First-principles data

formula & space group & experiment & functional & result \\
\hline
4H-barium manganite & - & BaMnO3 (β, hexagonal, P63/mmc): density 6.07 g/cm³ (pycnometry) & r2SCAN+U & density 6.26 g/cm³; energy above competing phases 10 meV/atom \\
monoclinic WMo$_2$O$_6$ & P2$_1$/c, no. 14 & - & HSE06 & density 7.96 g/cm³; energy above competing phases 12 meV/atom \\
BaCuZnF7 & P21/c & - & r2SCAN+U & density 5.16 g/cm³; energy above competing phases -18 meV/atom \\
cubic Ta$_6$IrAu & Pm$\bar{3}$, no. 200 & - & r²SCAN & density 17.71 g/cm³; energy above competing phases 30 meV/atom; cohesive energy 7.58 eV/atom; states at Fermi level 0.79 per eV per atom \\
orthorhombic Y$_3$Mg$_5$ & Cmmm, no. 65 & - & r²SCAN & density 3.04 g/cm³; energy above competing phases 22 meV/atom; cohesive energy 2.70 eV/atom; states at Fermi level 0.69 per eV per atom \\
Ba4TiSn3Si12O36 & P312 & - & r²SCAN & density 4.01 g/cm³; energy above competing phases 0 meV/atom; cohesive energy 6.20 eV/atom \\
orthorhombic calcium stannate & Pnma, no. 62 & density 5.572 g/cm³ (perovskite type, X-ray cell volume) & r²SCAN & density 5.55 g/cm³; energy above competing phases -23 meV/atom; cohesive energy 5.25 eV/atom \\
CuNi2O4 & Fd-3m & - & r²SCAN & density 6.09 g/cm³; energy above competing phases -15 meV/atom; cohesive energy 4.51 eV/atom; states at Fermi level 0.62 per eV per atom \\
tetragonal MgGaAlS$_4$ & I$\bar{4}$, no. 82 & - & r²SCAN & density 2.67 g/cm³; energy above competing phases 8 meV/atom; cohesive energy 4.09 eV/atom \\
tetragonal ScSnO & P4/nmm, no. 129 & - & r²SCAN & density 5.68 g/cm³; energy above competing phases 100 meV/atom; cohesive energy 5.58 eV/atom; states at Fermi level 0.21 per eV per atom \\
rhombohedral YInSe$_3$ & R3m, no. 160 & - & r2SCAN+rVV10 & density 5.11 g/cm³; energy above competing phases 25 meV/atom; cohesive energy 4.42 eV/atom \\
sulvanite-type copper tantalum sulfide & P$\bar{4}$3m, no. 215 & - & r²SCAN & density 5.01 g/cm³; energy above competing phases -64 meV/atom; cohesive energy 4.65 eV/atom \\
orthorhombic Ba$_3$ZnO$_4$ & Pnma, no. 62 & - & r²SCAN & density 5.82 g/cm³; energy above competing phases 107 meV/atom; cohesive energy 4.79 eV/atom \\
monoclinic BaIn$_4$Te$_7$ & Pc, no. 7 & - & r2SCAN+rVV10 & density 5.48 g/cm³; energy above competing phases 39 meV/atom; cohesive energy 3.22 eV/atom \\
orthorhombic Ga$_4$SbP$_3$ & Amm2, no. 38 & - & r2SCAN+rVV10 & density 4.65 g/cm³; energy above competing phases 69 meV/atom; cohesive energy 3.56 eV/atom \\
rhombohedral Hf$_2$NiAl$_3$ & R$\bar{3}$m, no. 166 & - & r²SCAN & density 8.53 g/cm³; energy above competing phases 11 meV/atom; cohesive energy 5.28 eV/atom; states at Fermi level 0.32 per eV per atom \\
orthorhombic Pt$_2$PdSi & Cmcm, no. 63 & - & r²SCAN & density 14.74 g/cm³; energy above competing phases 29 meV/atom; cohesive energy 5.61 eV/atom; states at Fermi level 0.41 per eV per atom \\
rhombohedral MgTiN$_2$ & R$\bar{3}$m, no. 166 & - & r²SCAN & density 4.27 g/cm³; energy above competing phases -120 meV/atom; cohesive energy 5.56 eV/atom \\
trigonal neodymium dioxymonocyanamide & P$\bar{3}$m1, no. 164 & - & r²SCAN & density 5.45 g/cm³; energy above competing phases -70 meV/atom \\
orthorhombic Sc$_3$SbTe$_2$ & Immm, no. 71 & - & r²SCAN & density 5.55 g/cm³; energy above competing phases 42 meV/atom; cohesive energy 4.44 eV/atom; states at Fermi level 0.64 per eV per atom \\
cubic TaVCo$_4$ & F$\bar{4}$3m, no. 216 & - & r²SCAN & density 10.55 g/cm³; energy above competing phases 55 meV/atom; cohesive energy 5.30 eV/atom; states at Fermi level 0.82 per eV per atom \\
tetragonal Li$_3$AuO$_3$ & P4$_2$/mnm, no. 136 & density 5.93 g/cm³ (powder, from unit cell) & r²SCAN & density 5.98 g/cm³; energy above competing phases -22 meV/atom; cohesive energy 3.89 eV/atom \\
rhombohedral LuAuO$_2$ & R$\bar{3}$m, no. 166 & - & r²SCAN & density 10.74 g/cm³; energy above competing phases 58 meV/atom; cohesive energy 5.78 eV/atom \\
cubic W$_7$Mo & Im$\bar{3}$m, no. 229 & - & r²SCAN & density 18.06 g/cm³; energy above competing phases 8 meV/atom; cohesive energy 7.67 eV/atom; states at Fermi level 0.38 per eV per atom \\